1. rhombohedral scandium(III) selenide (No. 167): r2SCAN, with the LDA for the positron positron lifetime in the defect-free lattice 236 ps
2. orthorhombic Pd6PtAu2Cd9 (No. 65): r2SCAN ΔH_f -0.4 eV/atom